Computed values

Formula & Case & Theory & Remark & Result \\
\hline
α-cristobalite SiO2(101) with 4.9 single silanols per nm² & etch step (*O)TiF3 + HF(g) → *OH + TiF4(g) (HF breaking the last Ti-O back bond; once the site has reacted with 2 HF; Ti in place of the reacting Si atom; the site also has a dative bond to *OH), 1.63 nm² cell & HSE06-D3(BJ)//r2SCAN+rVV10 & - & E$_{LUMO}$ − E$_{vac}$ of the slab (after the step, any gaseous product desorbed) -1.36 eV \\
otherwise chlorine-covered, 2×1-reconstructed (001) surface of silicon & reaction CH3* + H* → CH4(g) (recombinative desorption) at the two atoms of one dimer (Si-CH3 and Si-H), 2.36 nm² cell & r2SCAN+rVV10 & its k-points omit Γ, so the gap may be too wide; the reference surface relaxed to a lower form & E$_{LUMO}$ of the reacted slab vs. vacuum (any gas-phase product removed) -4.90 eV \\
Si$_{0.5}$Ge$_{0.5}$(100)-(2×1):H (one H per dimer atom) & etch step (*Ge)2(*GeH)Si(OH) + H2O(g) + H2O(g) → (*Ge)2Si(OH)2 + *GeH2 + H2O(g) (H2O breaking the Si-Ge dimer bond, with a second H2O as the proton's relay), at the Si that starts bonded to O at 1.66, Ge at 2.39, Ge at 2.39 and Ge at 2.46 Å, whose 2.46 Å bond breaks, 1.22 nm² cell & HSE06-D3(BJ)//r2SCAN+rVV10 & its k-points omit Γ, so the gap may be too wide; one random arrangement of the alloy & E$_{LUMO}$ − E$_{vac}$ of the slab (after the step, any gaseous product desorbed) -3.08 eV \\
Ge(100)-(2×1):H with one H per dimer atom & etch step (*Ge)2(*GeH)GeF + HF(g) + HF(g) → (*Ge)2GeF2 + *GeH2 + HF(g) (HF breaking the Ge-Ge dimer bond, with a second HF as the proton's relay), 1.28 nm² cell & r2SCAN+rVV10 & its k-points omit Γ, so the gap may be too wide & E$_{LUMO}$ − E$_{vac}$ of the slab (after the step, any gaseous product desorbed) -3.79 eV \\
4H-SiC(0001) with a monolayer of H (one on each outermost Si atom) & etch step (*C)3SiH + HF(g) + H2O(g) → (*C)3SiF + H2(g) + H2O(g) (HF replacing H, with H2O as the proton's relay), 0.98 nm² cell & HSE06-D3(BJ)//r2SCAN+rVV10 & on the hexagonally stacked one of this polytype's two terraces & E$_{LUMO}$ − E$_{vac}$ of the slab (after the step, any gaseous product desorbed) -3.29 eV \\